Simulation summary

Formula; System; Functional; Remark; Result
H₂O* → OH* + H* on Ru(0001) at a DMBD precoverage of 1.3 nm⁻²; 1.59 nm² cell, dmbd: 2,3-dimethylbutadiene; harmonic transition-state theory on rev-vdW-DF2; this method missed its lab check on clean surfaces' barriers; "log10 k_fwd (s⁻¹) at 200 °C 7.3; log10 k_fwd (s⁻¹) at 300 °C 8.3; log10 k_fwd (s⁻¹) at 400 °C 8.9; log10 kb (s⁻¹ per site, unit coverages) at 300 °C 4.2"
the reaction CHC* → CH* + C* on Rh(100); -; harmonic transition-state theory on optB88-vdW//rev-vdW-DF2; the same calculation in rev-vdW-DF2 missed its lab check on barriers; "log10 k_fwd (s⁻¹) at 200 °C 0.3; log10 k_fwd (s⁻¹) at 300 °C 2.5; log10 k_fwd (s⁻¹) at 400 °C 4.0; log10 kb (s⁻¹ per site, unit coverages) at 300 °C -4.1"
the reaction Mo(CH2CHCH2)Cp(CO)2* + O* → MoCp(CO)2* + CH2CH(CH2)O* on Mo(110) precovered with 4.6 O per nm²; 1.75 nm² cell; harmonic transition-state theory on r²SCAN+rVV10//rev-vdW-DF2; "the same calculation in rev-vdW-DF2 missed its lab check on clean surfaces' barriers; only an estimate, as no saddle converged; may be too fast, as any rise to the separated fragments isn't counted"; "lg(kf/s⁻¹) at 200 °C, site-normalised, unit coverages -8.5; lg(kf/s⁻¹) at 300 °C, site-normalised, unit coverages -4.6; lg(kf/s⁻¹) at 400 °C, site-normalised, unit coverages -1.9"
the reaction hfac* + H2O* → Hhfac* + OH* on Ir(100); Hhfac: hexafluoroacetylacetone (enol), hfac: hexafluoroacetylacetonate; harmonic transition-state theory on optB88-vdW//rev-vdW-DF2; "the same calculation in rev-vdW-DF2 missed its lab check on barriers; a lower minimum lies just before the saddle"; "lg(kf/s⁻¹) at 200 °C, site-normalised, unit coverages 9.6; lg(kf/s⁻¹) at 300 °C, site-normalised, unit coverages 9.8; lg(kf/s⁻¹) at 400 °C, site-normalised, unit coverages 9.9"